Calculated properties

B2 MnPd (Pm-3m), -1% biaxial strain in the (110) plane | GGA-PBEsol (remark: not the ground state) | magnetic moment 2.18 μB/atom
AlFe2Mo (Fm-3m) | MS2 (remark: not the ground state) | magnetic moment 0.23 μB/atom
CrCo2S4 (P-42m) | HSE (remark: doubtful) | magnetic moment 0.57 μB/atom
MoNb2HfO6 (R3) | r²SCAN+D3(BJ) | magnetic moment 0.20 μB/atom
DyHBr2 (P63/mmc) | LDA+U | magnetic moment 1.25 μB/atom
VBa2O4 (I4/mmm), (100)-plane biaxial strain: +3%, cell clamped out of plane | r²SCAN | magnetic moment 0.14 μB/atom
CrYF6 (Fm-3m) | r²SCAN | magnetic moment 0.38 μB/atom
Co3ZnC (Pm-3m) | TASK | magnetic moment 0.72 μB/atom